Calculated properties

At the HSE06 level, ZnCN2 (I-42d) (at 2 GPa) shows a volumetric strain of -3.271 %.
At the PBEsol level, CGeTa3 (Cmcm) shows a lowest Γ-point phonon frequency excluding acoustic modes (imaginary reported as negative) of 83.03 cm^-1.